Q: What does LDA give for Ca-Ti co-doped wurtzite AlN with 16.7% Ca and 16.7% Ti on the cation sites (film orientation (0001), biaxial strain 0%, one Al32Ca8Ti8N48 SQS, switching path: uniform, via layered hexagonal) (remark: the same calculation in r2SCAN+rVV10 missed its lab check; real films switch at far lower fields)?
A: The intrinsic Ec from the steepest slope of the path (forward) is 28.3 MV/cm and the homogeneous-switching coercive field from the path's steepest slope, backward is 26.6 MV/cm.